## (11-20) rhombohedral GaTi2C surface (R3m), 4.6 Å film
GGA-PBEsol results
surface energy: 2.6 J/m²

## Ta3Ru (Fm-3m), (110) surface, 6.8 Å film
GGA-PBEsol results
surface energy: 2.9 J/m²

## cubic Al (aluminum) (P4132), (001) slab, 8.7 Å film
r²SCAN results
surface energy: 0.9 J/m²
experimental value: Al (Fm-3m): mean surface energy = 1.08 J/m² (solid at melting point)

## (010) orthorhombic Al2Ru surface (Fddd), 10.0 Å film
LDA results
remark: doubtful: it includes the strain energy of another functional's geometry
surface energy: 2.7 J/m²

## (10-10) hexagonal AlIrTa surface (P-62m), 12.8 Å film
PET-MAD-S 1.6 (machine-learned potential) results
surface energy: 2.6 J/m²

## (100) tetragonal Pt3Ir surface (P4/nmm), 5.5 Å film
GGA-PBEsol results
surface energy: 2.1 J/m²

## Ba2Cu3O5 (Cmmm), (100) surface, 5.9 Å film
optPBE-vdW results
remark: doubtful: it includes the strain energy of another functional's geometry
surface energy: 0.7 J/m²

## (11-20) hexagonal Ga2Au2HfBa surface (P-6m2), 8.9 Å film
HSE results
remark: doubtful: it includes the strain energy of another functional's geometry
surface energy: 1.2 J/m²

## (11-20) trigonal TlHgRbCl6 surface (P312), 13.6 Å film
r²SCAN results
remark: doubtful: it includes the strain energy of another functional's geometry
surface energy: 0.1 J/m²

## ZrNiSi (I4/mmm), (001) surface, 6.5 Å film
vdW-DF-C09 results
remark: doubtful: it includes the strain energy of another functional's geometry
surface energy: 2.5 J/m²

## (100) orthorhombic Sn2PdLa surface (Cmcm), 4.5 Å film
MACE-MPA-0 (machine-learned potential) results
surface energy: 0.8 J/m²

## (100) tetragonal ordered Sr0.8Ca0.2S surface (I4/mmm), 8.4 Å film
HISS results
remark: doubtful: it includes the strain energy of another functional's geometry
surface energy: 0.9 J/m²

## (101) tetragonal In4AuRh surface (P4/mmm), 7.4 Å film
BEEF-vdW results
remark: doubtful: it includes the strain energy of another functional's geometry
surface energy: 0.6 J/m²

## (110) orthorhombic In2NAs surface (Pmc21), 13.5 Å film
CHGNet 0.3.0 (machine-learned potential) results
surface energy: 0.2 J/m²

## (010) monoclinic Cs2SiH2F4 surface (C2/m), 8.8 Å film
optB88-vdW results
surface energy: 0.6 J/m²

## (10-11) rhombohedral Mo3Nb2 surface (R-3m), 11.2 Å film
r²SCAN results
surface energy: 3.2 J/m²

## CaScTaIr2 (I-4m2), (100) surface, 6.5 Å film
LDA results
remark: doubtful: it includes the strain energy of another functional's geometry
surface energy: 1.8 J/m²

## (010) orthorhombic Zn5Ir6Ge surface (Cmmm), 6.4 Å film
GGA-PBEsol results
surface energy: 2.1 J/m²

## Hf4Pd (I4/mmm), (110) surface, 9.0 Å film
GGA-PBEsol results
surface energy: 1.8 J/m²

## (110) tetragonal Al3Ru2Mg surface (P4/mmm), 8.7 Å film
HSE results
remark: doubtful: it includes the strain energy of another functional's geometry
surface energy: 1.9 J/m²

## (100) tetragonal TiZnBaSe4 surface (P4/nbm), 4.1 Å film
HSE results
surface energy: 0.2 J/m²

## (11-20) rhombohedral Al6Ag surface (R-3m), 7.2 Å film
GGA-PBEsol results
surface energy: 1.1 J/m²

## (010) orthorhombic GaIn2Mg3 surface (Cmmm), 13.6 Å film
HSE results
remark: doubtful: it includes the strain energy of another functional's geometry
surface energy: 0.6 J/m²

## (001) orthorhombic Sn2HfGeO8 surface (Immm), 10.0 Å film
r²SCAN results
surface energy: 1.3 J/m²